We ran optB88-vdW//rev-vdW-DF2 on C–O bond scission in CO* to give C* + O* on the Ru(10$\bar{1}$5) surface precovered with 8.9 CO/nm² (1.35 nm² cell) (remark: the same calculation in rev-vdW-DF2 missed its lab check on clean surfaces' barriers; the layer rearranges into a higher form than its reference, and a lower one may exist; the search may have missed a lower arrangement of the layer; any barrier to entering the layer is left out) and found that its transition-state energy referenced to the vapour-phase reactant is -0.38 eV.
We ran RPBE//rev-vdW-DF2 on SiH$_4$(ads) → SiH$_3$(ads) + H(ads) on TiSi$_2$(111) (C54 phase, Si termination, Ti precoverage 17.6 nm⁻²) (1.36 nm² cell) (remark: the program warned about an electronic state; the saddle is mainly another motion than the bond's breaking) and found that its transition-state energy referenced to the vapour-phase reactant is 0.01 eV.
When the bond-breaking step MoO$_2$Cl$_2$* → MoOCl$_2$* + O* on chlorine-precovered molybdenum (110), 8.0 Cl nm⁻² (1.12 nm² cell) is calculated with rev-vdW-DF2 (remark: this method missed its lab check on clean surfaces' barriers; the saddle has no imaginary mode on a rigid slab; the layer rearranges into a higher form than its reference, and a lower one may exist), the transition-state energy referenced to the vapour-phase reactant is -0.74 eV and the E$_{TS}$(covered) − E$_{TS}$(clean), both relative to the gas phase is 3.96 eV.
We ran optB88-vdW//rev-vdW-DF2 on the reaction Ir(EtCp)(chd)* → Ir(cyclo[C(CHCH3)CHCHCHCH])(chd)* + H* on Ir(111) precovered with 1.2 (EtCp) per nm² (1.61 nm² cell, chd: 1,3-cyclohexadiene) (remark: the same calculation in rev-vdW-DF2 missed its lab check on clean surfaces' barriers; any barrier to entering the layer is left out) and found that its transition-state energy referenced to the vapour-phase reactant is -0.37 eV.
We ran optB88-vdW//rev-vdW-DF2 on the reaction MoO2Cl2* → MoO2Cl* + Cl* on Si-terminated tetragonal MoSi2(112) precovered with 7.3 O per nm² (1.24 nm² cell) (remark: the same calculation in rev-vdW-DF2 missed its lab check on clean surfaces' barriers; the layer has a lower arrangement that the search missed; the surface itself rearranges; may include a further rebuilding of the surface) and found that its transition-state energy referenced to the vapour-phase reactant is -3.33 eV.
When the bond-breaking step Si$_2$H$_6$* → SiH$_3$SiH$_2$* + H* on chlorine-precovered rhodium (111), 4.0 Cl nm⁻² (1.01 nm² cell) is calculated with r2SCAN+rVV10//rev-vdW-DF2 (remark: the same calculation in rev-vdW-DF2 missed its lab check on clean surfaces' barriers; any barrier to entering the layer is left out; the saddle is mainly another motion than the bond's breaking; the slab's lower magnetic state isn't used; the top lies below the separated reactants or products), the transition-state energy referenced to the vapour-phase reactant is -0.82 eV.
When SiH$_3$OC(CH$_3$)(CHC(CH$_3$)(O))* → SiH$_2$OC(CH$_3$)(CHC(CH$_3$)(O))* + H* on Ni/Si-terminated NiSi(111) is calculated with rev-vdW-DF2 (remark: this method missed its lab check; the barrier may be too low, as DFT didn't follow the whole path), the transition-state energy referenced to the vapour-phase reactant is -1.97 eV.
We ran optB88-vdW//rev-vdW-DF2 on the conversion of surface-bound SiH$_3$OC(CH$_3$)(CHC(CH$_3$)(O)) to surface-bound SiH$_2$OC(CH$_3$)(CHC(CH$_3$)(O)) plus one H adatom on the silicon-terminated (011) face of IrSi (b the shortest axis, c the longest) (remark: the same calculation in rev-vdW-DF2 missed its lab check; the saddle has no imaginary mode on a rigid slab; it probably has a faster way to split; the saddle is mainly another motion than the bond's breaking) and found that its transition-state energy referenced to the vapour-phase reactant is -1.76 eV.
We ran optB88-vdW//rev-vdW-DF2 on the reaction SiH3OC(CH3)(CHC(CH3)(O))* → SiH2OC(CH3)(CHC(CH3)(O))* + H* on Sc/Si-terminated ScSi(010) (axes c < a < b) (remark: the same calculation in rev-vdW-DF2 missed its lab check; it probably has a faster way to split) and found that its transition-state energy referenced to the vapour-phase reactant is -3.19 eV.
When WO$_2$I$_2$(ads) → WO$_2$I(ads) + I(ads) on Si-terminated tetragonal WSi$_2$(112) is calculated with rev-vdW-DF2 (remark: this method missed its lab check; the saddle is mainly another motion than the bond's breaking), the transition-state energy referenced to the vapour-phase reactant is -3.01 eV.
When acetylacetonate release SiH$_3$OC(CH$_3$)(CHC(CH$_3$)(O))* → acac* + SiH$_3$* on mixed Co/Si-terminated CoSi$_2$(110) (acac: acetylacetonate) is calculated with optB88-vdW//rev-vdW-DF2 (remark: the same calculation in rev-vdW-DF2 missed its lab check; it probably has a faster way to split), the transition-state energy referenced to the vapour-phase reactant is -0.98 eV.
When the dissociation of adsorbed AlClI$_2$ into adsorbed AlI$_2$ and Cl on the Al/Co-terminated CoAl(110) surface is calculated with optB88-vdW//rev-vdW-DF2 (remark: the same calculation in rev-vdW-DF2 missed its lab check), the transition-state energy referenced to the vapour-phase reactant is -2.38 eV.
We ran RPBE//rev-vdW-DF2 on CH$_3$CHNCH$_3$(a) → CH$_3$CNCH$_3$(a) + H(a) on the Cu(111) facet and found that its transition-state energy referenced to the vapour-phase reactant is 1.35 eV.
We ran rev-vdW-DF2 on the dissociation of adsorbed AlH$_2$(CH$_2$CHCH$_2$) into adsorbed AlH(CH$_2$CHCH$_2$) and H on the Al/Ir-terminated IrAl(110) surface (remark: this method missed its lab check) and found that its transition-state energy referenced to the vapour-phase reactant is -3.60 eV.
When the surface reaction SiH$_3$OC(CH$_3$)(CHC(CH$_3$)(O))(ads) → acac(ads) + SiH$_3$(ads) on NiSi$_2$(111) with Si termination (acac: acetylacetonate) is calculated with RPBE//rev-vdW-DF2, the transition-state energy referenced to the vapour-phase reactant is 0.42 eV.
When Hacac* → acac* + H* on the Pt(111) surface (Hacac: acetylacetone (enol), acac: acetylacetonate) is calculated with RPBE//rev-vdW-DF2, the transition-state energy referenced to the vapour-phase reactant is 0.97 eV.
We ran RPBE//rev-vdW-DF2 on the reaction Al(Me-amd)(CH3)2* → Al(CH3)2* + Me-amd* on Al/Rh-terminated RhAl(110) (Me-amd: N,N'-dimethylacetamidinate) (remark: only an estimate, as no saddle converged) and found that its transition-state energy referenced to the vapour-phase reactant is 0.45 eV.
When the reaction Al(CH3)3* → Al(CH3)2* + CH3* on Al-terminated θ-CuAl2(001) precovered with 4.1 CH3 per nm² (1.46 nm² cell) is calculated with rev-vdW-DF2 (remark: this method missed its lab check on clean surfaces' barriers; the saddle has no imaginary mode on a rigid slab; the surface itself rearranges), the transition-state energy referenced to the vapour-phase reactant is -0.71 eV and the E$_{TS}$(covered) − E$_{TS}$(clean), both relative to the gas phase is 0.11 eV.
We ran rev-vdW-DF2 on Si$_3$H$_8$_ad → SiH$_3$SiHSiH$_3$_ad + H_ad on δ-Ni$_2$Si (100) (Ni-terminated, axes b < a < c) (remark: this method missed its lab check; the barrier may be too low, as DFT didn't follow the whole path; it probably has a faster way to split) and found that its transition-state energy referenced to the vapour-phase reactant is -3.01 eV.
When the reaction SiHI3* → SiHI2* + I* on Co/Si-terminated CoSi(100) is calculated with RPBE//rev-vdW-DF2 (remark: the barrier may be too low, as DFT didn't follow the whole path; it probably has a faster way to split), the transition-state energy referenced to the vapour-phase reactant is -1.04 eV.